Bi2OS2 (C2/m), sheet, 2 layers by HSE06+D3 → electron affinity (EA) 3.26 eV
BaNi3Ge2 (P63/mmc), In substituting for Ge, 1 in 12 by r²SCAN+SOC → near-Fermi-level density of states (DOS, window half-width ≈ 0.4 eV) 0.617 states/eV per atom
CaY<sub>5</sub>Se<sub>6</sub> (C2/m), (010) surface plane, 6.0 Å slab by r2SCAN meta-GGA → work function Φ 2.73 eV
Rb<sub>2</sub>CdCl<sub>2</sub>Br<sub>2</sub> (I4/mmm), I<sub>Br</sub> defect, site fraction 1/10 by PBEsol+D3 → theoretical max. energy gap near E<sub>F</sub> 2.605 eV, theoretical ε(lowest unoccupied) − ε(highest occupied) 2.605 eV
Pd8AuSn2 (C2/m) by PET-OMAD-S (machine-learned potential) (remark: without LO-TO splitting) → highest phonon wavenumber at q = 0 (without LO–TO splitting) 212 cm^-1
M'-YTaO<sub>4</sub>, Sc<sub>Y</sub> defect, site fraction 1/4 by r2SCAN meta-GGA → a 5.057 Å, b-axis length 5.533 Å, c-axis length 5.241 Å, average of the 8 shortest interatomic distances from the doping site 2.343 Å, change in average atomic volume -0.859 %
TiAl3 (I4/mmm), Hf substituting for Ti (site 1 of 2), 25% Hf by vdW-DF-C09 → near-Fermi-level density of states (DOS, window half-width ≈ 0.4 eV) 0.367 states/eV per atom
Ta<sub>2</sub>CrFe (Pm-3m) by PET-OMat-S (machine-learned potential) → average volume per atom 14.5 Å³ per atom
CaYS2 (P4/mmm), (110) surface, 5.5 Å film by DFT (PBEsol) → surface formation energy 0.62 J/m^2
SnSi<sub>5</sub>CGe<sub>5</sub> (Pmm2) by r²SCAN+SOC → near-Fermi-level density of states (DOS, window half-width ≈ 0.4 eV) 0.103 states/eV per atom
Zr<sub>2</sub>TiC<sub>2</sub> (C2/m), (010) surface plane, 4.7 Å slab by HSE06 hybrid DFT → work function Φ 3.49 eV
Ba<sub>2</sub>GeNAs (P2<sub>1</sub>/m), (010) surface plane, 6.3 Å slab by r2SCAN meta-GGA → ionization energy 2.74 eV
Hf<sub>2</sub>CSb (R-3m), (11-20) surface plane, 8.5 Å slab by DFT (PBEsol) → surface formation energy 1.92 J/m^2
Nb<sub>6</sub>Mo<sub>5</sub>Cu (Immm), (001) surface plane, 20.2 Å slab by r²SCAN+SOC (remark: doubtful: it includes the strain energy of another functional's geometry) → surface formation energy 2.82 J/m^2
InGa<sub>3</sub>Se<sub>4</sub>, 2D sheet by HISS (remark: doubtful) → ionization energy 6.67 eV
Rh<sub>3</sub>PtTe<sub>8</sub> (C2/m), V<sub>Rh</sub>[0] defect (site 1 of 2), 36 atoms/cell by HSE06 hybrid DFT → near-Fermi-level density of states (DOS, window half-width ≈ 0.4 eV) 0.347 states/eV per atom